Computed values

LiF2H (space group P63/mmc), neutral Li vacancy, 32-atom cell; BLYP; total spin magnetic moment of the cell 1 μB; maximum local spin moment 0.086 μB